Ga2InYN4 in P2/m was studied in HSE06@PBE (remark: doubtful: the step to a band edge, which was taken from another method's bands, may not hold here), where its calculated smallest direct gap equals 1.272 eV.
Within MACE-MPA-0+D3(BJ) (machine-learned potential), Ga3InTeSe3 in P3m1 (remark: without LO-TO splitting) is found to have a highest zone-center phonon frequency of 278 cm-1.
Within vdW-DF2, GaYN2 in P3m1 is found to have a lowest optical phonon at the zone centre (negative if imaginary) of 116.6 cm⁻¹.
Within DFT-PBEsol, Pb2GeGa5 in P3m1 is found to have a formation energy of 0.14 eV/atom.